First-principles data

At the G0W0@r2SCAN level, Cr3Si-type Ti3Pt shows a τ_e at 2 eV (G₀W₀) of 3.83 fs, an electron inelastic mean free path λ at 2 eV in the G0W0 approximation of 1.0 nm, an electron inelastic mean free path λ at 5 eV in the G0W0 approximation of 0.4 nm, a G0W0 quasiparticle lifetime of holes 2 eV below the Fermi level of 2.4 fs and an inelastic mean free path (IMFP) of 2 eV holes from G₀W₀ of 0.8 nm.
According to G0W0@r2SCAN, TcRu3 [P63/mmc] has a τ_e at 2 eV (G₀W₀) of 7.0 fs, an electron inelastic mean free path λ at 2 eV in the G0W0 approximation of 2.3 nm, an electron inelastic mean free path λ at 5 eV in the G0W0 approximation of 1.81 nm, a G0W0 quasiparticle lifetime of holes 2 eV below the Fermi level of 7.7 fs and an inelastic mean free path (IMFP) of 2 eV holes from G₀W₀ of 2.8 nm.
At the G0W0@r2SCAN level, Ca2Si3 [Cmcm] shows a τ_e at 2 eV (G₀W₀) of 4.8 fs, an electron inelastic mean free path λ at 2 eV in the G0W0 approximation of 2.5 nm, an electron inelastic mean free path λ at 5 eV in the G0W0 approximation of 0.57 nm, a G0W0 quasiparticle lifetime of holes 2 eV below the Fermi level of 5.4 fs and an inelastic mean free path (IMFP) of 2 eV holes from G₀W₀ of 1.9 nm.
According to G0W0@r2SCAN, NbSi2 [Cmcm] has a τ_e at 2 eV (G₀W₀) of 8.6 fs, an electron inelastic mean free path λ at 2 eV in the G0W0 approximation of 4.1 nm, an electron inelastic mean free path λ at 5 eV in the G0W0 approximation of 1.4 nm, a G0W0 quasiparticle lifetime of holes 2 eV below the Fermi level of 10.1 fs and an inelastic mean free path (IMFP) of 2 eV holes from G₀W₀ of 5.93 nm.
According to G0W0@r2SCAN, La5IrS4 [I4/mmm] has a τ_e at 2 eV (G₀W₀) of 6.2 fs, an electron inelastic mean free path λ at 2 eV in the G0W0 approximation of 0.3 nm, an electron inelastic mean free path λ at 5 eV in the G0W0 approximation of 0.5 nm, a G0W0 quasiparticle lifetime of holes 2 eV below the Fermi level of 8.2 fs and an inelastic mean free path (IMFP) of 2 eV holes from G₀W₀ of 3.28 nm.
According to G0W0@r2SCAN, Ni3PdSi4 [P21/m] has a τ_e at 2 eV (G₀W₀) of 9.1 fs, an electron inelastic mean free path λ at 2 eV in the G0W0 approximation of 5.3 nm, an electron inelastic mean free path λ at 5 eV in the G0W0 approximation of 1.8 nm, a G0W0 quasiparticle lifetime of holes 2 eV below the Fermi level of 11.0 fs and an inelastic mean free path (IMFP) of 2 eV holes from G₀W₀ of 1.7 nm.
According to G0W0@r2SCAN, Nb2PdTe6 [C2/m] has a τ_e at 2 eV (G₀W₀) of 5.6 fs, an electron inelastic mean free path λ at 2 eV in the G0W0 approximation of 1.2 nm, an electron inelastic mean free path λ at 5 eV in the G0W0 approximation of 0.8 nm, a G0W0 quasiparticle lifetime of holes 2 eV below the Fermi level of 5.5 fs and an inelastic mean free path (IMFP) of 2 eV holes from G₀W₀ of 1.4 nm.
At the G0W0@r2SCAN level, SrZr3N4 [R-3m] shows a τ_e at 2 eV (G₀W₀) of 5.3 fs, an electron inelastic mean free path λ at 2 eV in the G0W0 approximation of 3.4 nm, an electron inelastic mean free path λ at 5 eV in the G0W0 approximation of 0.81 nm, a G0W0 quasiparticle lifetime of holes 2 eV below the Fermi level of 9.8 fs and an inelastic mean free path (IMFP) of 2 eV holes from G₀W₀ of 3.7 nm.
At the G0W0@r2SCAN level, YCuSi2 [Cmcm] shows a τ_e at 2 eV (G₀W₀) of 13.1 fs, an electron inelastic mean free path λ at 2 eV in the G0W0 approximation of 8.0 nm, an electron inelastic mean free path λ at 5 eV in the G0W0 approximation of 1.3 nm, a G0W0 quasiparticle lifetime of holes 2 eV below the Fermi level of 14.7 fs and an inelastic mean free path (IMFP) of 2 eV holes from G₀W₀ of 8.04 nm.
At the G0W0@r2SCAN level, ScPtAl [Pnma] shows a τ_e at 2 eV (G₀W₀) of 5.2 fs, an electron inelastic mean free path λ at 2 eV in the G0W0 approximation of 0.9 nm, an electron inelastic mean free path λ at 5 eV in the G0W0 approximation of 0.3 nm, a G0W0 quasiparticle lifetime of holes 2 eV below the Fermi level of 4.4 fs and an inelastic mean free path (IMFP) of 2 eV holes from G₀W₀ of 2.3 nm.
According to G0W0@r2SCAN, BaRhP [P213] has a τ_e at 2 eV (G₀W₀) of 9.2 fs, an electron inelastic mean free path λ at 2 eV in the G0W0 approximation of 1.9 nm, an electron inelastic mean free path λ at 5 eV in the G0W0 approximation of 0.6 nm, a G0W0 quasiparticle lifetime of holes 2 eV below the Fermi level of 5.4 fs and an inelastic mean free path (IMFP) of 2 eV holes from G₀W₀ of 0.5 nm.
At the G0W0@r2SCAN level, CaIn4 [C2/m] shows a τ_e at 2 eV (G₀W₀) of 10.5 fs, an electron inelastic mean free path λ at 2 eV in the G0W0 approximation of 5.3 nm, an electron inelastic mean free path λ at 5 eV in the G0W0 approximation of 0.8 nm, a G0W0 quasiparticle lifetime of holes 2 eV below the Fermi level of 9.7 fs and an inelastic mean free path (IMFP) of 2 eV holes from G₀W₀ of 5.6 nm.
At the G0W0@r2SCAN level, Ni4Ga3Ge [R3] shows a τ_e at 2 eV (G₀W₀) of 9.7 fs, an electron inelastic mean free path λ at 2 eV in the G0W0 approximation of 5.9 nm, an electron inelastic mean free path λ at 5 eV in the G0W0 approximation of 2.58 nm, a G0W0 quasiparticle lifetime of holes 2 eV below the Fermi level of 9.0 fs and an inelastic mean free path (IMFP) of 2 eV holes from G₀W₀ of 0.7 nm.
At the G0W0@r2SCAN level, ZrTa2N [P4/nmm] shows a τ_e at 2 eV (G₀W₀) of 6.6 fs, an electron inelastic mean free path λ at 2 eV in the G0W0 approximation of 3.6 nm, an electron inelastic mean free path λ at 5 eV in the G0W0 approximation of 0.7 nm, a G0W0 quasiparticle lifetime of holes 2 eV below the Fermi level of 3.6 fs and an inelastic mean free path (IMFP) of 2 eV holes from G₀W₀ of 1.09 nm.
At the G0W0@r2SCAN level, Sc2TaCo3 [Cmmm] (start: r²SCAN) shows a τ_e at 2 eV (G₀W₀) of 5.8 fs, an electron inelastic mean free path λ at 2 eV in the G0W0 approximation of 1.5 nm, a G0W0 quasiparticle lifetime of holes 2 eV below the Fermi level of 3.2 fs, an inelastic mean free path (IMFP) of 2 eV holes from G₀W₀ of 0.4 nm and an electron inelastic mean free path λ at 5 eV in the G0W0 approximation of 0.5 nm.
At the G0W0@r2SCAN level, Ti2Sn3 [P4/m] (start: r²SCAN) shows a τ_e at 2 eV (G₀W₀) of 2.47 fs, an electron inelastic mean free path λ at 2 eV in the G0W0 approximation of 0.6 nm, a G0W0 quasiparticle lifetime of holes 2 eV below the Fermi level of 4.9 fs, an inelastic mean free path (IMFP) of 2 eV holes from G₀W₀ of 2.5 nm and an electron inelastic mean free path λ at 5 eV in the G0W0 approximation of 0.5 nm.
According to G0W0@r2SCAN, Ti4Zn3Al [Pmmm] has a τ_e at 2 eV (G₀W₀) of 4.8 fs, an electron inelastic mean free path λ at 2 eV in the G0W0 approximation of 0.9 nm, an electron inelastic mean free path λ at 5 eV in the G0W0 approximation of 0.4 nm, a G0W0 quasiparticle lifetime of holes 2 eV below the Fermi level of 4.2 fs and an inelastic mean free path (IMFP) of 2 eV holes from G₀W₀ of 1.5 nm.
At the G0W0@r2SCAN level, Li2AgAl [F-43m] shows a τ_e at 2 eV (G₀W₀) of 4.5 fs, an electron inelastic mean free path λ at 2 eV in the G0W0 approximation of 4.6 nm, an electron inelastic mean free path λ at 5 eV in the G0W0 approximation of 2.1 nm, a G0W0 quasiparticle lifetime of holes 2 eV below the Fermi level of 3.8 fs and an inelastic mean free path (IMFP) of 2 eV holes from G₀W₀ of 3.2 nm.
According to G0W0@r2SCAN, RuPt8 [I4/mmm] has a τ_e at 2 eV (G₀W₀) of 4.6 fs, an electron inelastic mean free path λ at 2 eV in the G0W0 approximation of 5.7 nm, an electron inelastic mean free path λ at 5 eV in the G0W0 approximation of 2.6 nm, a G0W0 quasiparticle lifetime of holes 2 eV below the Fermi level of 3.2 fs and an inelastic mean free path (IMFP) of 2 eV holes from G₀W₀ of 1.4 nm.
According to G0W0@r2SCAN, Rh3Pb2S2 [C2/m] has a τ_e at 2 eV (G₀W₀) of 6.4 fs, an electron inelastic mean free path λ at 2 eV in the G0W0 approximation of 3.2 nm, an electron inelastic mean free path λ at 5 eV in the G0W0 approximation of 0.76 nm, a G0W0 quasiparticle lifetime of holes 2 eV below the Fermi level of 3.2 fs and an inelastic mean free path (IMFP) of 2 eV holes from G₀W₀ of 0.5 nm.
At the G0W0@r2SCAN level, SrCu5P3 [Cmcm] shows a τ_e at 2 eV (G₀W₀) of 15.4 fs, an electron inelastic mean free path λ at 2 eV in the G0W0 approximation of 6.2 nm, an electron inelastic mean free path λ at 5 eV in the G0W0 approximation of 1.4 nm, a G0W0 quasiparticle lifetime of holes 2 eV below the Fermi level of 5.6 fs and an inelastic mean free path (IMFP) of 2 eV holes from G₀W₀ of 1.2 nm.
At the G0W0@r2SCAN level, HfNiAu [P-6m2] shows a τ_e at 2 eV (G₀W₀) of 5.2 fs, an electron inelastic mean free path λ at 2 eV in the G0W0 approximation of 2.3 nm, an electron inelastic mean free path λ at 5 eV in the G0W0 approximation of 0.9 nm, a G0W0 quasiparticle lifetime of holes 2 eV below the Fermi level of 2.2 fs and an inelastic mean free path (IMFP) of 2 eV holes from G₀W₀ of 0.3 nm.
At the G0W0@r2SCAN level, Y2PdSe [R-3m] shows a τ_e at 2 eV (G₀W₀) of 4.1 fs, an electron inelastic mean free path λ at 2 eV in the G0W0 approximation of 1.3 nm, an electron inelastic mean free path λ at 5 eV in the G0W0 approximation of 0.7 nm, a G0W0 quasiparticle lifetime of holes 2 eV below the Fermi level of 4.6 fs and an inelastic mean free path (IMFP) of 2 eV holes from G₀W₀ of 1.5 nm.
According to G0W0@r2SCAN, Ta5Ga2As [Fmmm] has a τ_e at 2 eV (G₀W₀) of 9.0 fs, an electron inelastic mean free path λ at 2 eV in the G0W0 approximation of 2.8 nm, an electron inelastic mean free path λ at 5 eV in the G0W0 approximation of 0.5 nm, a G0W0 quasiparticle lifetime of holes 2 eV below the Fermi level of 6.6 fs and an inelastic mean free path (IMFP) of 2 eV holes from G₀W₀ of 1.2 nm.